First-principles data

* TiMo5 [Cmmm]: r2SCAN density of states within about 0.2 eV of the Fermi level 0.444 states/eV per atom, shear modulus (Hill average) 109.5 GPa, Young's modulus (Hill average) 285.7 GPa, Poisson's ratio (Hill average) 0.305, longitudinal speed of sound in a polycrystal 6.455 km/s, transverse speed of sound in a polycrystal 3.420 km/s
* ordered ZnGa$_{1.5}$Al$_{0.5}$In [No. 71]: HSE06 density of states within about 0.2 eV of the Fermi level 0.282 states/eV per atom
* HfPdNiAl intermetallic [No. 216]: rSCAN density of states within about 0.2 eV of the Fermi level 0.617 states/eV per atom, mean Fermi velocity 4.381 10⁵ m/s, energy relative to the P-3m1 structure 38.19 meV/atom
* Hf5Os4Co [P4/mmm], +1.5% biaxial strain in the (001) plane: AM05 density of states within about 0.2 eV of the Fermi level 0.350 states/eV per atom